DFT results

We ran r2SCAN meta-GGA on NbMo₇ (No. 123) and found that its ρ(300 K) for 8 nm × 8 nm wire (r2SCAN, SOC-corrected where applicable) is 18.4 μΩ-cm, its electron mean free time in the Drude model at 300 K is 15.9 fs, its electrical resistivity due to phonon scattering at 77 K in the Ziman approximation, using r2SCAN with any correction for spin-orbit interaction is 0.68 μΩ-cm, its r2SCAN plasma frequency is 6.74 eV, its relative increase in electron-phonon resistivity with temperature at 300 K in r²SCAN (spin-orbit correction included, if any) is 0.385 % per K and its resistivity anisotropy ρ_max/ρ_min (r2SCAN, with any spin-orbit correction) is 1.01.

When EuYSi₄N₇ (No. 186) is calculated with r2SCAN meta-GGA, the E_f is -1.46 eV atom⁻¹.

We ran r2SCAN+rVV10 on RbSr₂BiO₅ (No. 71) and found that its V/N is 17.0 Å3/atom.

When K2Pb2O3 (I213) is calculated with Boltzmann equation in r2SCAN, the relative coherence contribution to the lattice thermal conductivity at 300 K (BTE, r2SCAN) is 20.60 %, the r2SCAN Boltzmann-transport lattice thermal conductivity anisotropy (highest/lowest direction) at 300 K is 1.00, the r2SCAN BTE phonon thermal conductivity κ_ph in the direction of poorest heat conduction at 300 K is 1.12 W/m-K, the average phonon broadening relative to mode frequency at 300 K from the BTE with the r2SCAN functional is 5.87 % and the isotropic average of the lattice thermal conductivity at 300 K at the r2SCAN level is 1.12 W/m-K.

When Sr2CoSbO6 (C2/m) is calculated with r2SCAN+U+rVV10, the E_f is -2.30 eV atom⁻¹.

We ran HSE06 hybrid DFT on MgCN₂ (No. 166) and found that its calculated band gap is 5.00 eV.

We ran r2SCAN meta-GGA on Li₂TaN₂F (No. 164) (element: N, hole: whole) and found that its ΔE (1st peak − 1st inflection point) is 0.8 eV.

When fluorite CaF₂ is calculated with fully quasi-harmonic phonons in HSE06 (with r2SCAN's k-mesh correction), the full-QHA orientation-averaged linear expansion coefficient α_L at 300 K with the HSE06 hybrid functional is 23.3 ×10⁻⁶ K⁻¹. When it is measured, the linear thermal expansion coefficient is 19.5 10⁻⁶/K (293 K).

When the (10-1) surface of NaAs (P21/c) is calculated with r2SCAN+rVV10, the surface energy is 0.43 J/m².

When NdMgCu₄ (No. 216) is calculated with r2SCAN meta-GGA (remark: 4f levels left out), the calculated band gap is 0.00 eV.

We ran r2SCAN meta-GGA on B2 TiZn (Pm-3m) and found that its V/N is 15.2 Å3/atom.

We ran r2SCAN+U on NaV₂O₄ (No. 15) and found that its bulk modulus is 83 GPa.

We ran r2SCAN meta-GGA on CaGdAlO₄ (No. 39) and found that its calculated minimum vertical gap between the valence and conduction bands is 3.92 eV. In experiments on CaGdAlO4 (I4/mmm), the band gap is 4.5 eV (single crystal).

When the (001) surface of LaVO3 (Pnma) is calculated with r2SCAN meta-GGA, the surface energy is 1.43 J/m².

We ran r2SCAN meta-GGA on La₂ZnTiO₆ (No. 14) and found that its shear modulus is 73 GPa and its E is 190 GPa.

We ran HSE06 hybrid DFT on Sr₂OSe (No. 59) and found that its net spin moment is 0.00 μB/atom.

We ran DFT (PBEsol) on the (110) surface plane of InTe (No. 140) and found that its surface energy is 0.22 J/m².

We ran r2SCAN's bands fitted to HSE06's (with spin-orbit coupling) on LiGaTeS (No. 24) and found that its energy gap E_g of the band structure used, at the HSE06+SOC level is 2.84 eV.

When the (010) surface plane of Si₂S (No. 63) is calculated with r2SCAN+rVV10, the surface energy is 0.14 J/m².

We ran r2SCAN+D4 on 1T'-TaTe₂ (No. 12) and found that its D_calc is 8.92 g/cc, its energy relative to competing phases is -41 meV per atom and its N(E_F) is 0.35 per eV per atom. In experiments on TaTe2 (C2/m), the density is 9.16 g/cm³ (monoclinic).

When Y₃C₂ (No. 164) is calculated with r2SCAN meta-GGA, the E_p,mid/E_p,max of the three principal plasma energies is 1, the integrated solar absorptance A_sol of an optically flat surface is 61 %, the visible light transmission (VLT) at 10 nm film thickness is 37 %, the localized surface plasmon resonance quality factor −ε_1/ε_2 at 633 nm is 0.00, the R(633 nm) is 41 % and the reflectance contrast between polarisations at 633 nm is 3 points.

We ran r2SCAN+U on SrFeSbO₅ (No. 2) and found that its bulk modulus is 103 GPa.

We ran r2SCAN+U on LTT La₂NiO₄ and found that its net spin moment is 0.00 μB/atom.

When InNbO₃ (No. 148) is calculated with HSE06 hybrid DFT, the E_f is -2.16 eV atom⁻¹.

We ran r2SCAN meta-GGA on the (001) surface plane of Hf₄RhHg (No. 123) and found that its E_vac − E_F is 4.03 eV.

We ran r2SCAN+rVV10 on the (100) surface plane of perovskite TmRhO₃ and found that its surface energy is 2.22 J/m².

When AgZn₂InS₄ (No. 31) (temperature: 300) is calculated with r2SCAN meta-GGA, the r2SCAN-BTE phonon thermal conductivity at 300 K, maximised over all directions is 4.04 W/m-K, the directionally averaged lattice thermal conductivity κ_l at 300 K for a monoisotopic composition (Peierls–Boltzmann equation, r2SCAN) is 3.85 W/m-K, the fractional four-phonon contribution to the inverse lifetime of heat-carrying phonons at 300 K from Boltzmann transport theory at the r2SCAN level is 26.9 %, the cutoff MFP giving half of the total lattice thermal conductivity at 300 K by the BTE with the r2SCAN meta-GGA is 124.2 nm, the lattice thermal conductivity along the a axis at 300 K from the Boltzmann transport equation with r2SCAN is 3.90 W/m-K and the κ_ph(300 K) parallel to b from the Peierls–Boltzmann equation at the r²SCAN level is 3.50 W/m-K.

When the (010) surface of BaHgIn (Imm2) is calculated with r2SCAN meta-GGA, the surface energy is 0.65 J/m².

When Pt5AlSb (P4/mmm) is calculated with r2SCAN meta-GGA, the E_f is -0.57 eV atom⁻¹.

When LuMn₆AlGe₅ (No. 187) is calculated with r2SCAN meta-GGA, the D_calc is 7.61 g/cc, the energy relative to competing phases is 50 meV per atom, the cohesive energy (E_coh) is 3.86 eV atom⁻¹ and the N(E_F) is 0.44 per eV per atom.

When ordered Ag₂Te₀.₅Se₂.₅ (No. 1) is calculated with r2SCAN meta-GGA, the E_f is -0.03 eV atom⁻¹.

When La2MgPdO6 (P21/c) is calculated with r2SCAN, from the elastic constants, the compressional wave speed in the polycrystal is 6.12 km s⁻¹, the polycrystalline shear wave velocity v_s is 3.35 km s⁻¹ and the θ_D from the elastic constants C_ij is 479 K.